Computed values

With r²SCANh, we obtain for V substituting for Cd in Cd2GeAs4 [Pnma] (1 in 8) (remark: doubtful: the k-points may have missed a band edge, or a crossing of bands) a calculated largest energy gap near the Fermi level of 1.027 eV and a calculated highest occupied to lowest unoccupied eigenvalue gap of 1.027 eV.

With DFT (PBEsol), we obtain for the (100) Au3Yb surface [Pmmn, No. 59] (9.9 Å thick film) (remark: doubtful) a density of states N(E) averaged over approximately EF ± 0.2 eV of 2.861 states/eV per atom.